Calculated properties

r²SCAN+SOC gives HfZrAg2 in P4mm a mean density of states in a window of roughly ±0.2 eV centred on E_F of 0.529 states/eV per atom and a Fermi velocity averaged over the Fermi surface of 4.663 10⁵ m/s.

PBEsol gives AlB2-type HfB2 in P6/mmm a mean density of states in a window of roughly ±0.2 eV centred on E_F of 0.104 states/eV per atom.